Computed values

Within r2SCAN, averaged at 300 K, KLi2Sb (Fm-3m) is found to have a mean hole mass of 0.438 mₑ.
Within r2SCAN+rVV10, averaged at 300 K, SnRa$_{3}$SeS$_{3}$ (R3m) is found to have a mean hole mass of 0.59 mₑ.
Lu2FeN3 (Immm) was studied in r2SCAN, averaged at 300 K, where its mean hole mass equals 0.91 mₑ.
Within r2SCAN, averaged at 300 K, HgCdI4 (P-4m2) is found to have a mean hole mass of 1.32 mₑ.
BiCd2O2(AsO4) (Cmc21) was studied in r2SCAN, averaged at 300 K, where its mean hole mass equals 4.14 mₑ.
Within r2SCAN+D4, averaged at 300 K, Ga$_{3}$Cu$_{3}$Se$_{4}$Br$_{4}$ (I222) is found to have a mean hole mass of 1.71 mₑ.
K2SrCdSb2 (Pmc21) was studied in r2SCAN+rVV10, averaged at 300 K, where its mean hole mass equals 0.62 mₑ.
Within r2SCAN+D4, averaged at 300 K, WMo2Se2S4 (P3m1) is found to have a mean hole mass of 0.80 mₑ.